DFT results

According to optB88-vdW//r²SCAN+rVV10, the reaction Hf(NMe2)4 → Hf(NMe2)3* + NMe2* (Hf(NMe2)4 = tetrakis(dimethylamido)hafnium) at a full inhibitor layer of (dimethylamino)dimethyl(octyl)silane (bound by SiMe2(nOct)(NMe2) → SiC12H28N* + ½ H2; 1.3 per nm²) on clean copper (111) surface (1.48 nm² surface unit cell) (remark: not checked against measurements; the inhibitors move aside, over an unknown barrier) has an adsorbed-product state energy with respect to the isolated reactants of 0.58 eV.